Computed values

Task: estimate the GGA-PBEsol result for dysprosium- and fluorine-doped TiO2 of the α-PbO2 type (1 Dy in place of titanium and 1 F in place of oxygen in 16 formula units) (most stable configuration found, fully relaxed cell) (remark: the same calculation in r2SCAN+rVV10 missed its lab check; the rutile cell can't hold a distortion that may lower it; these methods wrongly put other TiO2 phases below rutile; the α-PbO2-type cell's phonons weren't tested).
Answer: total energy with respect to the rutile phase -34.8 meV per formula unit

Q: What does r2SCAN on HSE06 geometries give for a pair made of an O substitutional and a S substitutional in diamond (carbon) (charge +1, spin 1/2, about Cs symmetry, nucleus: O with 2 C at 1.39 Å, part of the defect, 2.02 Å from the atom with the most spin)?
A: The nuclear quadrupole coupling constant of ¹⁷O is -13.3 MHz and the spin density integrated over the atom's Voronoi cell is 0.085 electrons.

Q: What does HSE06 (relaxed in HSE06) give for O interstitial in amorphous In-Zn-O (In:Zn = 1:2) (site-averaged) (remark: a learned potential made the glass; not checked against measurements, and a related check on crystals missed)?
A: The transition level ε(0/-) measured down from the CBM is 0.29 eV and the transition level ε(-/2-) measured from the VBM is 0.90 eV.

Q: What does HSE06+D3(BJ) give for an O vacancy with 2 N in place of 2 O beside it near the interface of amorphous Al2O3 on monolayer MoS2 (in the amorphous Al2O3, 1.5 Å away from interface 1) (remark: one site in one model)?
A: The net spin moment, q = +1 is 1 μB and the maximum Hirshfeld spin moment on a single atom (N), charge state +1 is 0.77 μB.

Task: estimate the HSE06-D3(BJ)//r2SCAN+rVV10 result for a neutral Te atom on Si's site in clean Si(001)-(2×1) (2.36 nm² slab cell) (remark: r2SCAN+rVV10 missed its lab check; a structure isn't fully relaxed; its electronic state is in doubt; may include the trapping of the dopant's carrier).
Answer: second-layer (first subsurface layer) segregation energy, referenced to the ninth layer, negative if favourable -1.55 eV, E_seg(9→3), inter-row site, negative = favourable -0.77 eV, segregation energy from the ninth to the fourth atomic layer (between the dimer rows), negative if favourable -0.73 eV and E_seg, 9th → 6th layer (negative if favorable) -0.40 eV

Q: What does harmonic transition-state theory on optB88-vdW//rev-vdW-DF2 give for the surface reaction (CH3)2NNH2* → N(CH3)2* + NH2* on Rh(111) precovered with 1.9 (EtCp)/nm² (simulation cell of 1.57 nm² in the surface plane) (remark: the same calculation in rev-vdW-DF2 missed its lab check on clean surfaces' barriers; any barrier to entering the layer is left out; may be too fast, as any rise to the separated fragments isn't counted)?
A: The log10(sr) at 300 °C, with sr the reactive sticking coefficient without blocking by the layer is 0.0.

Q: What does HSE give for Se replacing O in α-aluminum oxide in R-3c (charge +1, spin 1/2, about C2 symmetry, nucleus: Se with 4 Al at 2.18 to 2.33 Å, part of the defect and with the most spin) (remark: this charge is never the stable one; the isotropic part lacks core polarization; in a test radical the isotropic part was over 25% off the all-electron value)?
A: The principal value of A(⁷⁷Se) with the smallest absolute value is -353 MHz, the selenium-77 hyperfine interaction tensor eigenvalue with the second-largest absolute value is -357 MHz and the largest-magnitude principal Se-77 HFCC is 804 MHz.

Q: What does r2SCAN on r2SCAN+rVV10 geometries give for a C atom (in C4H13HfO4; bonded to 3 H and O; C-O 1.40 Å; one of 3 alike) of reacted Hf(OMe)4 (turned into C4H13HfO4 (with H from the slab, on O)) on amorphous SiO2 bearing 2.1 trimethylsiloxy (OSiMe3) groups and 2.1 OH per nm² (adsorbed at a surface density of 0.69 × 10¹⁴ per cm²) (remark: one small patch, and a learned potential made the glass; the surface is metastable, as it has a lower form; other products may be lower)?
A: The net Bader charge of the carbon atom in the ground state is 0.59 e, the final-state Bader charge of C, including the core-hole charge is -0.53 e, the screening electrons gained by the adsorbate with the core hole (Bader count, which overstates charge transfer) is 0.10 and the spread of the C 1s initial-state shifts across like atoms (highest minus lowest) is 0.21 eV.